## monoclinic In₂Ni₆AuAg (No. 8)
TM results
remark: doubtful: it includes the strain energy of another functional's geometry
energy of mixing from AgNi3In and AuNi3In in the P-1 structure: -2.744 meV/atom